At the DFT (r2SCAN) level, Bi$_{13}$Sc$_{26}$La (Amm2, no. 38) shows a r²SCAN work of adhesion W$_{ad}$ with MgO(001) of 0.54 J/m2.
According to r2SCAN+rVV10, Fe(110) on LiTaO3(10−10) (lithium niobate structure) (remark: this method failed a lab check: a work of adhesion's change between two substrates) has an ideal work of separation (W$_{sep}$) of 1.59 J/m2, a work of adhesion (capped at twice the metal surface energy) of 1.59 J/m2 and a contact angle of 116 deg.
At the r2SCAN+rVV10 level, CaSnO$_{3}$(010) (Pnma) grown on GaAs(100) (F-43m), coincidence cell 2 shows a separation work of 1.67 J/m2, a shortest nearest-neighbor distance across the interface of 1.94 angstrom and an interface dipole barrier of -0.0111 eV.
According to r2SCAN+rVV10, ErPt2 (Fd-3m) has a work of adhesion to Cu(001) (r2SCAN+rVV10) of 3.52 J/m2.
According to r2SCAN+rVV10 with HSE06 band edges, Im-3m W(100) on F-43m ZnTe(100), fit 2 (remark: this method failed a lab check: a barrier's change between two metals on one substrate) has a barrier height Φ$_{Bn}$ of 0.495 eV and a barrier height Φ$_{Bp}$ of 1.54 eV.
At the r2SCAN+rVV10 level, WC(10-10) (P-6m2) grown on FeCo(110) (Pm-3m) shows a separation work of 4.97 J/m2, a shortest nearest-neighbor distance across the interface of 1.88 angstrom and an interfacial contact potential of 0.387 eV.
According to DFT (r2SCAN), the Cd$_{2}$SeTe(110)–Gd interface has a specific interface energy γ$_{i}$ of -2.33 J/m2.
According to r2SCAN+rVV10, TaSb$_{2}$(001) (C2/m) grown on AlN(10-10) (P6$_{3}$mc), coincidence cell 2 has a shortest nearest-neighbor distance across the interface of 2.13 angstrom and an interface dipole barrier of 0.336 eV.
At the r2SCAN+rVV10 with HSE06 band edges level, Fm-3m KCl(100) on Fm-3m PbSe(100), fit 2 shows a valence band step from PbSe to KCl of -2.89 eV and a conduction band step from PbSe to KCl of 3.40 eV.
At the DFT (r2SCAN) level, ScZrTiOs3 (P3m1) shows an average volume per atom of 16.1 Å3/atom.
At the r2SCAN+rVV10 level, Pm-3m RbCaF3(100) on P4/mmm K2PtCl4(001) shows a separation work of 0.540 J/m2, a shortest nearest-neighbor distance across the interface of 2.55 angstrom and an interface dipole barrier of 0.827 eV.
According to r2SCAN+rVV10, WSi$_{2}$(101) (I4/mmm) grown on AlSb(110) (F-43m) (remark: this method failed a lab check: work of separation) has a separation work of 1.45 J/m2.
At the r2SCAN+rVV10 level, Fm-3m NaF(100) on Cmcm CaPtO3(011) shows a separation work of 1.00 J/m2, a shortest nearest-neighbor distance across the interface of 2.14 angstrom and an interface dipole barrier of -2.31 eV.
According to r2SCAN+rVV10 with HSE06 band edges, Fm-3m Al(111) on P-3m1 La2O2S(01-11) (remark: this method failed a lab check: a barrier's change between two metals on one substrate) has a barrier height Φ$_{Bn}$ of 0.898 eV and a barrier height Φ$_{Bp}$ of 3.19 eV.
At the r2SCAN+rVV10 level, R-3m PtCoO2(11-20) on P63mc GaN(10-10), fit 3 shows a shortest nearest-neighbor distance across the interface of 1.87 angstrom and an interface dipole barrier of -0.268 eV.
At the r2SCAN+rVV10 level, PbS(100) (Fm-3m) grown on La$_{2}$O$_{2}$S(0001) (P-3m1), coincidence cell 2 shows a separation work of 0.518 J/m2, a shortest nearest-neighbor distance across the interface of 2.62 angstrom and an interface dipole barrier of 0.288 eV.